First-principles data

Compound, Space group, Case, Method, Remark, Effective mass of electrons [m₀]
hexagonal LiIO3, -, -, r²SCAN, -, 0.74
BiSbSe3, P21/m, -, AM05, -, 0.14
orthorhombic rubidium manganese fluoride Rb2MnF4, Fmmm, -, LDA, -, 0.47
trigonal FePb2C6N6, P-3, -, mBEEF, -, 1.61
Ti3Pt2NiGe3, P3m1, -, r²SCAN, -, 1.97
InMnGaBr6, P312, -, GGA-PBEsol, doubtful, 0.55
MgTl2CdF6, P4/mmm, at 3 GPa, LDA, -, 0.47
trigonal InGa5AsP5, P3m1, -, r²SCAN, -, 0.18
orthorhombic GaAl4SbAs4, Imm2, -, PBEsol+D3(BJ), -, 0.33
trigonal Hg3Zn5S7Se, P3m1, -, GLLB-SC, -, 0.13
monoclinic GdSbO4, P2/c, -, r²SCAN, -, 0.42
B2S3, P3121, -, GGA-PBEsol, -, 1.45
tetragonal silver uranium fluoride Ag2UF8, I4/mmm, -, GGA-PBEsol, -, 3.55
monoclinic silver mercury indium telluride AgHgInTe3, Cm, -, LMBJ, -, 0.07
rhombohedral lead cadmium selenide Pb3Cd2Se5, R-3m, -, LAK, -, 0.21
RbLiZnTe2, I-4m2, -, EV93, -, 0.23
tetragonal barium gallium hafnium oxide BaGa2HfO6, P4/mmm, -, mBJ, -, 0.73
monoclinic cadmium mercury zinc sulfide Cd2HgZnS4, Pm, -3% biaxial strain in the (001) plane, LDA, -, 0.11
Ga4Al3Sb2As5, Imm2, -, TASK, -, 0.13
MgCdZn4Se6, P3m1, -1.5% uniaxial strain along [1-100], GGA-PBEsol, -, 0.10
cubic rubidium lithium aluminum hydride Rb2LiAlH6, Fm-3m, -, HSE12, -, 0.44
tetragonal rubidium aluminum fluoride Rb3AlF6, I4/m, -, HSE, -, 0.50
tetragonal indium gallium aluminum phosphide In4Ga3AlP8, P-4m2, -, GGA-PBEsol, -, 0.10
antiperovskite Sr3GeO, Pnma, -0.75% biaxial strain in the (001) plane, r²SCAN, -, 0.18